r²SCAN+rVV10 gives monoclinic Cs₂UNp₂S₆ (space group C2/m, No. 12) an energy separation between the spin-up and spin-down valence band maxima of 2.20 eV and an opposite-spin conduction band edge above the CBM of 1.03 eV. r²SCAN+U predicts that rhombohedral Tl₂InNpI₆ (space group R3, No. 146) has an energy separation between the spin-up and spin-down valence band maxima of 0.24 eV and an opposite-spin conduction band edge above the CBM of 0.68 eV.